DFT (r2SCAN) gives the (001) surface of Mg3Ni2 (space group Cmmm) (no spin) a surface energy of 0.9 J/m^2.
r²SCAN+rVV10 predicts that Mg3Be4Te7 (space group C2) has a B0 of 50 GPa.
DFT (r2SCAN) gives V3Ni9Cu2Zn2 (space group P21/m, no. 11) a ρ of 8.69 g cm⁻³, a decomposition energy (negative if stable) of 33 meV/atom, a cohesive energy per atom of 4.34 eV per atom and a density of states at the Fermi level of 0.54 per eV per atom.
DFT (r2SCAN) gives Mg2TaN3 (space group Fddd, no. 70) a net magnetization of 0.0 Bohr magnetons per atom.
r²SCAN, against HSE06's band edges predicts that a Be atom occupying a B lattice site in MgB2C2 (space group P-3m1, no. 164) has a dopant acceptor ionization energy EA − EV of 0.04 eV and a min(ET − EV, EC − ET) for the deepest defect level of 0.04 eV.
r²SCAN+rVV10 gives an In4Sb3Se(101) slab (space group I-42m, no. 121) a surface energy of 0.4 J/m^2.
DFT (r2SCAN) gives NaCoTiO4 (space group Pmmn) a shear modulus of elasticity of 49 GPa and a Young's modulus of 125 GPa.
r²SCAN+U, an upper bound gives Ca2W3O8 (space group Cm) a potential well depth ΔE of the polar state of 70.6 meV/atom and an energy barrier for polarization reversal of 70.6 meV/atom.
DFT (r2SCAN) gives Ag9In4 (space group P-43m) a net magnetization of 0.0 Bohr magnetons per atom.
r²SCAN0 predicts that Ba35ZnO36 (space group P3m1, no. 156) has a net magnetization of 0.0 Bohr magnetons per atom.
DFT (r2SCAN) gives a SrScHf2N4(201) slab (space group C2/m, no. 12) a surface energy of 1.2 J/m^2.
hybrid DFT (HSE06) predicts that Ge4Se7F2 (space group C2, no. 5) has a calculated bandgap energy of 2.5 eV.